Computed values

Calculations on Ir on Al's site in alpha-Al2O3 (R-3c) (charge -2, spin 1, about C3 symmetry, nucleus: O with 4 Al at 1.84 to 2.00 Å, 4.87 Å from the atom with the most spin, mean of 3 alike) with DFT-HSE06 (remark: this charge is never the stable one) yield a ¹⁷O principal hyperfine coupling constant (smallest in magnitude) of -1.30 MHz, a ¹⁷O principal hyperfine coupling constant (middle by magnitude) of -1.31 MHz, a ¹⁷O A-tensor eigenvalue of largest magnitude of -2.29 MHz and a core contribution to the ¹⁷O Fermi contact term of 0.17 MHz.

With DFT-HSE06, we obtain for Ba on Hf's site next to interstitial Li in monoclinic HfO2 (P21/c) (charge 0, spin 1/2, about C1 symmetry, nucleus: O with 1 O at 2.06 Å and 3 Hf at 2.13 to 2.30 Å, with the most spin) (remark: this charge is never the stable one) a ¹⁷O principal hyperfine coupling constant (smallest in magnitude) of 19.8 MHz, a ¹⁷O principal hyperfine coupling constant (middle by magnitude) of 21.5 MHz, a ¹⁷O A-tensor eigenvalue of largest magnitude of -276 MHz and a core contribution to the ¹⁷O Fermi contact term of 85.0 MHz.

Calculations on C on O's site next to Mg on Hf's site in HfZrO4 (Pc) (polar orthorhombic phase, Hf and Zr in alternate (001) planes, charge +1, spin 1/2, on the O site with 2 Hf and 1 Zr at a mean 2.11 Å, about C1 symmetry, nucleus: O with 1 Mg at 2.03 Å, 2 Zr at 2.15 to 2.17 Å and 1 Hf at 2.22 Å, 3.22 Å from the atom with the most spin) with DFT-HSE06 (remark: this charge is never the stable one) yield a ¹⁷O principal hyperfine coupling constant (smallest in magnitude) of -6.23 MHz, a ¹⁷O principal hyperfine coupling constant (middle by magnitude) of -6.25 MHz, a ¹⁷O A-tensor eigenvalue of largest magnitude of -12.5 MHz and a core contribution to the ¹⁷O Fermi contact term of 1.44 MHz.

Calculations on a defect pair of substitutional Nb on the Zr site and a H interstitial (Nb_Zr–Hᵢ) in monoclinic ZrO₂ (charge -1, spin 1/2, about C1 symmetry, nucleus: O with 3 Zr at 2.13 to 2.23 Å and 1 Nb at 2.24 Å, 2.24 Å from the atom with the most spin) with DFT-HSE06 yield a ¹⁷O principal hyperfine coupling constant (smallest in magnitude) of 2.79 MHz, a ¹⁷O principal hyperfine coupling constant (middle by magnitude) of 4.80 MHz, a ¹⁷O A-tensor eigenvalue of largest magnitude of -5.41 MHz and a core contribution to the ¹⁷O Fermi contact term of 0.95 MHz.